DFT results

- As4 Ir1 Ni1 Ru2 Sr2 (No. 21), -1.2% equibiaxial strain in (010): HISS calculated band gap E_g 0.00 eV
- Ge4SnC3 (P3m1): GGA-PBEsol (remark: without LO-TO splitting) highest-frequency Γ mode without LO–TO splitting 826 cm-1
- Ir3 La1 Ti2 (No. 123): HSE calculated band gap E_g 0.00 eV
- Ni1 O6 Se1 Sr1 (No. 149): r²SCAN atomic volume 12.3 A^3/atom